CoSi2 in Fm-3m, randomly distributed B_Si substitutional defects, 12.1 defects per 100 lattice sites, i.e. 18% of the Si sublattice | DFT-PBEsol (remark: many defects may have changed form on relaxing) | typical B–B NN distance 3.08 Å | typical separation of B from its nearest Co neighbour 2.04 Å | typical separation of B from its nearest Si neighbour 2.21 Å | typical Co–Co NN distance 2.95 Å | typical separation of Co from its nearest Si neighbour 2.23 Å | typical Si–Si NN distance 2.50 Å